Task: estimate the HSE06 result for the LiCa2C3H (110) surface (P4/mbm) (Li2H2-terminated, with Ca beneath, from the bulk band edges).
Answer: valence band maximum below the vacuum level 2.43 eV

Q: What does HSE06 give for the Sr3ZnNb2O9 (01-11) surface (P-3m1) (ZnNb2O6-terminated, with Sr3O3 beneath, from the bulk band edges)?
A: The valence band maximum below the vacuum level is 6.93 eV.

Q: What does HSE06 give for the (101) surface of RbF·H2O (Pnma) (ending in F over RbH2, from the bulk band edges)?
A: The valence band maximum below the vacuum level is 8.33 eV.

Q: What does r2SCAN+rVV10 give for the (100) surface of rock-salt SrS (Fm-3m) (ending in SrS over SrS, from the bulk band edges)?
A: The valence band maximum below the vacuum level is 4.84 eV.

Task: estimate the r²SCAN result for the hexagonal MoSi2 (10-11) surface (terminated by 2 Si, with Si beneath, from the bulk band edges).
Answer: valence band maximum below the vacuum level 4.66 eV

Task: estimate the r²SCAN result for the BaSrLaBiO6 (001) surface (P-1) (O-terminated, with O and LaBi beneath, from the bulk band edges).
Answer: valence band maximum below the vacuum level 5.20 eV

Task: estimate the HSE06 result for the Na3LiP2O7 (010) surface (C2221) (Li-terminated, with a half layer of Na and 2 O beneath, from the bulk band edges).
Answer: valence band maximum below the vacuum level 6.47 eV

Task: estimate the r2SCAN+rVV10 result for the BaBAsS4 (001) surface (Pnma) (Ba-terminated, with 2 S beneath, from the bulk band edges).
Answer: valence band maximum below the vacuum level 4.98 eV

Task: estimate the r²SCAN result for the (103) surface of Be2SeS (I-42d) (ending in half a plane of Be over S, from the bulk band edges).
Answer: valence band maximum below the vacuum level 6.55 eV

Q: What does HSE06 give for the SrB2O4 (001) surface (Pbcn) (O-terminated, with B beneath, from the bulk band edges)?
A: The valence band maximum below the vacuum level is 7.26 eV.

Task: estimate the HSE06 result for the ordered Ga0.75Al0.25P (210) surface (P-43m) (terminated by a half layer of GaAl, with 2 P beneath, from the bulk band edges).
Answer: valence band maximum below the vacuum level 5.72 eV

Q: What does HSE06 give for the Ba2Ni3O8 (110) surface (C2/m) (O-terminated, with O and Ba beneath, from the bulk band edges)?
A: The valence band maximum below the vacuum level is 4.99 eV.

Task: estimate the r²SCAN result for the pyrite-type PdF2 (110) surface (terminated by a half layer of Pd2F2, with F beneath, from the bulk band edges).
Answer: valence band maximum below the vacuum level 7.22 eV

Task: estimate the HSE06 result for the MnAlF5 (001) surface (Cmcm) (terminated by a half layer of AlF, with 2 F beneath, from the bulk band edges).
Answer: valence band maximum below the vacuum level 9.85 eV

Task: estimate the r²SCAN result for the CaBiO2F (100) surface (P21/m) (F-terminated, with CaBi beneath, from the bulk band edges).
Answer: valence band maximum below the vacuum level 5.94 eV

Task: estimate the HSE06 result for the AuI (100) surface (P42/ncm) (terminated by a half layer of Au, with I beneath, from the bulk band edges).
Answer: valence band maximum below the vacuum level 5.75 eV

Q: What does HSE06 give for the Hg2(H4TeO6)(H6TeO6)·2H2O (-111) surface (P-1) (H-terminated, with H, O and H2O2 beneath, from the bulk band edges)?
A: The valence band maximum below the vacuum level is 7.37 eV.

Task: estimate the r²SCAN result for the Bi3In5S12 (20-1) surface (C2/m) (terminated by a half layer of In, with 2 S beneath, from the bulk band edges).
Answer: valence band maximum below the vacuum level 6.80 eV

Task: estimate the r2SCAN+U result for the (100) surface of Y3Ti4O12 (Pnma) (ending in 2 O over Y and O, from the bulk band edges).
Answer: valence band maximum below the vacuum level 3.79 eV

Q: What does HSE06 give for the SrRuO3 (001) surface (C2/m) (Sr-terminated, with O beneath, from the bulk band edges)?
A: The valence band maximum below the vacuum level is 5.89 eV.

Task: estimate the HSE06 result for the CaAg2(CO3)2 (0001) surface (R-3) (Ag-terminated, with CO3 beneath, from the bulk band edges).
Answer: valence band maximum below the vacuum level 6.71 eV

Task: estimate the r²SCAN result for the HoCuS2 (101) surface (Pnma) (S-terminated, with Cu beneath, from the bulk band edges) (remark: 4f levels left out).
Answer: valence band maximum below the vacuum level 5.52 eV

Task: estimate the r2SCAN+rVV10 result for the ordered Cd0.5Zn0.5Te0.5Se0.5 (010) surface (Cc) (ZnSe-terminated, with CdTe beneath, from the bulk band edges).
Answer: valence band maximum below the vacuum level 5.64 eV

Task: estimate the r²SCAN result for the Hg2ZnS3 (110) surface (Cmc21) (HgZnS-terminated, with S beneath, from the bulk band edges).
Answer: valence band maximum below the vacuum level 5.85 eV

Q: What does HSE06 give for the (0001) surface of BaMnIrO6 (P312) (ending in half a plane of Ba over 3 O, from the bulk band edges)?
A: The valence band maximum below the vacuum level is 3.96 eV.

Q: What does HSE06 give for the MgMnGa4Se8 (102) surface (P-4) (MnGa2Se3-terminated, with Se beneath, from the bulk band edges)?
A: The valence band maximum below the vacuum level is 6.69 eV.

Task: estimate the HSE06 result for the Mg2GeS4 (201) surface (Pnma) (terminated by S (out of 3 S), with a half layer of Mg, MgS, 2 S (out of 3 S) and Ge beneath, from the bulk band edges).
Answer: valence band maximum below the vacuum level 6.92 eV

Task: estimate the HSE06 result for the (100) face of AgInO(SO4) (C2/c) (O-terminated, with O and AgInOS beneath, from the bulk band edges).
Answer: valence band maximum below the vacuum level 7.17 eV

Task: estimate the HSE06 result for the pyrite-type RuS2 (100) surface (Pa-3) (S-terminated, with Ru beneath, from the bulk band edges).
Answer: valence band maximum below the vacuum level 5.94 eV

Q: What does HSE06 give for the (0001) surface of CaMg2As2 (P-3m1) (ending in Mg over As, from the bulk band edges)?
A: The valence band maximum below the vacuum level is 3.92 eV.

Task: estimate the HSE06 result for the SrAg2SnSe3S (1-11) surface (P1) (terminated by 2 Se, with SrAg2Sn beneath, from the bulk band edges).
Answer: valence band maximum below the vacuum level 5.07 eV

Task: estimate the r²SCAN result for the Cu2ZnSiTe2Se2 (010) surface (Fmm2) (terminated by a half layer of Cu2Te2, with ZnSiSe2 beneath, from the bulk band edges).
Answer: valence band maximum below the vacuum level 4.95 eV